HSE predicts that the Sc_Si–C_i complex in 4H-SiC (on the quasi-cubic site of Si, net spin 0 μB at charge -1 and 1 μB at charge -2) (remark: such values missed their lab check) has an emission width at 0 K (hole capture at charge -2) of 0.41 eV.
HISS predicts that the C_N–V_Al complex in 2H-AlN (net spin 0 μB at charge -2 and 1 μB at charge -3, in a metastable form at charge -2) (remark: the pair isn't bound at some charges; such values missed their lab check) has an emission width at 0 K (electron capture at charge -2) of 0.53 eV and an emission width at 0 K (hole capture at charge -3) of 0.51 eV.
HISS predicts that the Au_Si–S_Si complex in diamond cubic Si [Fd-3m] (net spin 1 μB at charge 0 and 0 μB at charge -1) (remark: such values missed their lab check) has an emission width at 0 K (hole capture at charge -1) of 0.12 eV.
r²SCAN gives the Nb_Hf–Si_Hf complex in monoclinic HfO2 [P2_1/c] (net spin 1 μB at charge 0 and 2 μB at charge -1, in a metastable form at charge 0) (remark: the host also self-traps holes; such values missed their lab check) an emission width at 0 K (hole capture at charge -1) of 0.52 eV.